compound  case  theory  remark  O 1s BE (vs. E_vac of the adsorbate-free surface, one-point calibration to experiment) [eV]
dimerized Si(100) (2×1) with a monolayer of F, one on each dimer atom  O atom (in CH2O2; bonded to C, and to Si of the surface) of reacted HCOOH (inserted into a surface Si-Si bond), surface coverage 0.85 nm⁻²  PBEsol ΔSCF on r²SCAN+rVV10 geometries  other products may be lower  538.21